Calculated properties

hydroxylated (101) face of α-cristobalite SiO<sub>2</sub> with 4.9 OH nm⁻² present as single silanols, band of the O-H stretch of hydrogen-bonded OH bonded to Ge (the higher in wavenumber of 2 such; one mode per cell) at the reacting site before the step Ge-O-H* + HfCl4 → Ge-O-HfCl3* + HCl (earlier: GeCl4 binds at O-H and loses Cl as HCl, then H2O replaces the grafted group's Cl with OH, releasing HCl (three times)), 1.6 nm² supercell by PBEsol (remark: not checked against measurements) => infrared intensity I<sub>⊥</sub> (per cell, field perpendicular to the surface plane) 35 km/mol
β-Si<sub>3</sub>N<sub>4</sub>(0001) with OH and NH coverages of 6.0 and 6.0 nm⁻², band of the rock of CH3 bonded to N (the 3rd highest in wavenumber of 3 such; 6 modes per cell) at the reacting site after the step O-H* + Hf(NMe2)4 → O-Hf(NMe2)3* + HNMe2, 1.5 nm² supercell by PBEsol (remark: not checked against measurements; the product may have lower forms) => infrared intensity I<sub>⊥</sub> (per cell, field perpendicular to the surface plane) 0.4 km/mol
H-saturated Si(100)-2×1 (two H per dimer, one on each Si), band of the symmetric C-H stretch of CH3 bonded to N (3 modes per cell) at the reacting site after the step Si-H* + Hf(NEtMe)4 → Si-Hf(NEtMe)3* + HNEtMe, 1.2 nm² supercell by rev-vdW-DF2 (remark: not checked against measurements; the product may have lower forms) => infrared intensity I<sub>⊥</sub> (per cell, field perpendicular to the surface plane) 11 km/mol